r2SCAN meta-GGA predicts that silicon (space group Fd-3m) substitutionally doped with arsenic to 2.3×10²⁰ atoms/cm³ (0.463 atomic percent) (periodic array of neutral dopants, at the undoped r2SCAN lattice, site symmetry -43m) (remark: not checked against measurements) has a ⟨dNN⟩ around As of 2.426 Å, a shift of As away from its nominal lattice site of 0.00 Å and an average distance from the original host atom to its nearest neighbors before substitution of 2.357 Å.
r2SCAN-D4/SMD//B3LYP-D4 predicts that aqueous-phase Si-N cleavage by HF + AcOH in SiF3-N(SiH3)2 (SiN cluster model) (3 further explicit waters, etchant at 1 mol/L, its parts already together, an alternative to the lowest path found, associative path) (remark: this method missed its lab check; ωB97M-V's Si-N barriers are far below those from measured etch rates) has a Gibbs free energy barrier at 25 °C (largest rise from the reactants or any preceding minimum) of 34.4 kJ/mol.
r2SCAN meta-GGA gives (100) cleavage of tetragonal WSi2 (I4/mmm) (C11b structure, cut between atomic planes 1.61 Å apart, with W and Si outermost on both sides) a decohesion stress at 0.15 Å opening without atomic relaxation of 21.9 GPa, a decohesion stress at 0.3 Å opening without atomic relaxation of 35.5 GPa, a decohesion stress at 0.45 Å opening without atomic relaxation of 42.8 GPa, a decohesion stress at 0.6 Å opening without atomic relaxation of 44.9 GPa, a decohesion stress at 0.8 Å opening without atomic relaxation of 42.1 GPa and a decohesion stress at 1.05 Å opening without atomic relaxation of 33.2 GPa.
r2SCAN+rVV10 predicts that SiMe3Cl adsorbed on bare TiN(111), ending in Ti (coverage 1.08 per nm², intact) (remark: the slab's magnetism is unchecked; the slab's magnetism is probably much exaggerated; at best metastable, as a reacted form is lower in r2SCAN+rVV10) has a net charge of the adsorbed species by Bader partitioning of -0.26 e, an adsorption-induced work function change of -1.85 eV and an adsorbate spin magnetic moment from Hirshfeld partitioning (absolute value) of 0.06 μ_B.
r2SCAN+rVV10//rev-vdW-DF2 predicts that isomerization of the cyclic adsorbate cyclo[C(CC)CCCCHCH]* to ring-opened CCHCHC(CC)CC* on Ru(10-11) (remark: not checked against measurements) has an energy of reaction with all species adsorbed separately of -0.90 eV.
RPBE//rev-vdW-DF2 predicts that the C2H5* fragmentation step giving CH3* + CH2* on an Al3Sc(111) slab with an Al/Sc mixed termination (remark: not checked against measurements) has an energy of reaction with all species adsorbed separately of -0.13 eV.
HSE06//r2SCAN+rVV10 predicts that a rearranged form of fluorinated rutile TiO2(110), with terminal F and bridging F, after adsorbing 0.9 HF per nm² (1.15 nm² cell) (remark: sensitive to the slab's thickness) has a highest occupied state of the slab's upper half relative to the vacuum level of -9.93 eV and a conduction band edge of the slab's upper half on the absolute (vacuum) scale of -5.80 eV.
RPBE on rescaled r2SCAN geometries predicts that (111) cleavage with Al replacing Cu atoms at the fracture plane in cubic Cu (Fm-3m) (4.52 Al per nm² or 1 per 4 primitive cells of the plane, neutral cell, cut between atomic planes 2.06 Å apart) (remark: not checked against measurements) has a change in rigid work of separation per Al atom relative to the pure crystal of -0.08 eV, a maximum traction under rigid separation (estimated at the r2SCAN peak-traction opening) of 17.1 GPa and a relative change in peak traction compared with the pure crystal, estimated at the r2SCAN peak opening of -1.6 %.
harmonic transition-state theory on r2SCAN+rVV10//rev-vdW-DF2 gives the surface reaction HBr(ads) → Br(ads) + H(ads) on Si-terminated Mo5Si3(110) (remark: the same calculation in rev-vdW-DF2 missed its lab check on barriers; no saddle was found on the path) a base-10 logarithm of the forward reaction rate constant in s⁻¹ at 200 °C of 12.9, a base-10 logarithm of the forward reaction rate constant in s⁻¹ at 300 °C of 13.0, a base-10 logarithm of the forward reaction rate constant in s⁻¹ at 400 °C of 13.1, a log10 of the reverse rate constant in s⁻¹ at 300 °C, per site at unit coverages of -4.5 and a log10 γ at 300 °C, γ = reaction probability per gas-surface collision of 0.0.
r2SCAN+rVV10 gives R-stacked bilayer BN switching from Ab Bc to Ab Ca stacking by interlayer sliding (at +1% biaxial strain, sites lettered from the bottom, anions in capitals) (remark: this method missed its lab check) a shear domain-wall width w from the Frenkel-Kontorova (FK) model of 6.71 nm.
HSE06 ΔSCF on r2SCAN geometries gives an In atom (with a share of the trapped electrons; neighbours O at 2.06, 2.18 and 2.19 Å; nearest metal Zn at 2.63 Å; 1.86 Å from the defect) at an O vacancy (charge 0; the missing O was bonded to 1 In and 3 Zn; nearest metals Zn at 1.8 Å, In at 1.9 Å, Zn at 2.3 Å and Zn at 2.7 Å) in amorphous InGaZnO4 of low density (5.24 g/cm³) (remark: not checked against measurements; a learned potential made the glass) an In 3d binding energy relative to the average for indium in the defect-free film of -0.57 eV.
ωB97M(2)//PBE0-D3(BJ) gives the gas-phase reaction SiH2Et2 → SiHEt2 + H a bond dissociation enthalpy (BDE) at 298 K of 392.6 kJ/mol.
r2SCAN+rVV10 gives Mo-substitutional Co in freestanding ML 2H-MoSe2 (remark: such values missed their lab check) a (0/−) level relative to the valence band maximum of 1.16 eV, a (0/−) level's depth below the conduction band minimum of 0.41 eV, a position of the 0/-1 defect transition level relative to E_vac of -4.42 eV, a (−/2−) level relative to the valence band maximum of 1.94 eV, a (−/2−) level's depth below the conduction band minimum of -0.37 eV and a position of the -1/-2 defect transition level relative to E_vac of -3.64 eV.
ωB97M-V//r2SCAN+rVV10 gives AlMe2Cl adsorbed on Si(100)-(2×1), with one NH2 and one H on each dimer, and every NH2 on the same side of the row (coverage 0.85 per nm², intact) (remark: not checked against measurements; counts from the monomer, though the vapour can be largely dimers) a binding energy to the surface (negative if bound) of -1.66 eV.
ωB97M-V//ωB97X-D3(BJ) gives the encounter complex for gas-phase conversion of IrF6 and BCl3 into IrClF5 and BCl2F by ligand exchange (quartet) (remark: not checked against measurements; strong spin-orbit coupling is left out) an enthalpy relative to the separated reactants at 298 K of 9.2 kJ/mol.
PBE0-D3(BJ) predicts that the gas-phase reaction GaH2Me → GaH + CH4 (remark: not checked against measurements) has a reaction enthalpy change, ΔH_rxn (298 K) of 50.7 kJ/mol and an entropy of reaction at 298 K and 1 bar of 116 J/(mol K).
LAK on r2SCAN geometries predicts that an O atom (bonded to 2 In, 1 Ga and 1 Zn; 3.72 Å from the defect) at an O vacancy holding two H (charge +2; as one H on metal and a hydroxyl; the missing O was bonded to 2 In, 1 Ga and 1 Zn; nearest metals Ga at 1.8 Å, In at 2.2 Å, Zn at 2.5 Å, In at 2.5 Å and In at 3.6 Å) in amorphous In-Ga-Zn oxide (In:Ga:Zn = 2:3:1) (remark: such values missed their lab check; a learned potential made the glass) has a C_Q(¹⁷O) of 2.92 MHz.
HSE06-D3(BJ)//r2SCAN+rVV10 gives the reaction AlCl* + F* + HCl(g) → AlCl2* + HF(g) at a top Al atom (originally bonded to 3 F and 3 O) on fluorinated α-Al2O3(0001), with 10.2 F per nm² (in a rebuilt form of the surface, 1.37 nm² cell) (remark: not checked against measurements; a state may be metastable; the starting site has a lower form; the surface has many rebuilt forms, and lower ones may exist) a reaction energy of the ligand's uptake of 0.27 eV.
r2SCAN meta-GGA gives an O atom (bonded to 2 In and 1 Zn; 3.92 Å from the defect) at interstitial H (charge -1; as H on metal; nearest metals In at 1.9 Å, Zn at 2.0 Å, In at 2.0 Å, Ga at 3.2 Å and In at 3.5 Å) in amorphous multicomponent oxide with In, Ga and Zn cations in a mole ratio of 4:1:1 (remark: such values missed their lab check; a learned potential made the glass; usually not the lowest form at this charge) a C_Q(¹⁷O) of 5.16 MHz and a quadrupolar asymmetry parameter ηQ of 0.15.
r2SCAN meta-GGA gives a Zn atom (bonded to 3 O at 1.83 to 1.90 Å) in amorphous In-Ga-Zn oxide (In:Ga:Zn = 1:3:6) (defect-free, quenched sample 3) (remark: such values missed their lab check; a learned potential made the glass) a nuclear quadrupole coupling constant C_Q of ⁶⁷Zn of 56.7 MHz and a quadrupolar asymmetry parameter ηQ of 0.23.
HSE06 hybrid DFT gives Pt_Pd in free-standing monolayer penta-PdS2 a most stable charge state for EF at midgap of 0.00 e and a single stable charge state of 0.00 e.
RPBE//r2SCAN+rVV10 predicts that the reaction C6H13* → C6H12 + H* at a full inhibitor layer of hexanethiol (bound by HexSH → C6H13* + S* + ½ H2; 2.6 per nm²) on clean (110) facet of Mo (1.54 nm² cell) (remark: r2SCAN+rVV10 missed its lab check on layers' densities and losses) has an activation energy (E_act) of 0.37 eV, a reaction energy to the adsorbed products of 0.10 eV, a reaction energy to the separated products of -0.34 eV and a desorption energy of the gaseous by-product of -0.45 eV.
scalar-relativistic CCSD(T) predicts that a free pair of neutral zinc and xenon atoms (lowest electronic state found, head-on collision, by centre-of-mass energy) (remark: not checked against measurements) has a minimum interatomic separation R_min in a collision at 1 eV of 2.608 Å, a minimum interatomic separation R_min in a collision at 3 eV of 2.183 Å, a minimum interatomic separation R_min in a collision at 10 eV of 1.771 Å, a minimum interatomic separation R_min in a collision at 30 eV of 1.448 Å, a minimum interatomic separation R_min in a collision at 100 eV of 1.134 Å and a minimum interatomic separation R_min in a collision at 300 eV of 0.892 Å.
RPBE on rescaled r2SCAN geometries gives a suspended (111)-oriented film, 0.4 nm in thickness, of cubic ZrN (Fm-3m) (3 atomic layers, both faces Zr-terminated) a max. site magnetic moment of 0.21 μ_B, a minimum local magnetic moment (negative if antiparallel to the largest) of -0.01 μ_B and a net total of the atom-resolved magnetic moments (3-atom cell) of 0.41 μ_B.